Calculated properties

* orthorhombic MgZnF4 [Cmcm, #63]: DFT-r2SCAN E_form -3.09 eV/atom